Q: What does r2SCAN+rVV10 give for the etch step (*O)2ZrF2 + H2O(g) → (*O)ZrF2(OH)···*OH (H2O adding across the Zr-O back bond; once the site has reacted with 1 HF; Zr in place of the reacting Si atom; the site also has a dative bond to *OH) on (101) surface of α-cristobalite SiO2 with a single-silanol density of 4.9 nm⁻² (supercell cross-section 1.63 nm²) (remark: charges from the smooth valence density)?
A: The transition-state Bader charge summed over all atoms of the incoming gas is 0.01 e and the summed Bader partial charge of the atoms supplied by the gas (after reaction, before product desorption) is 0.03 e.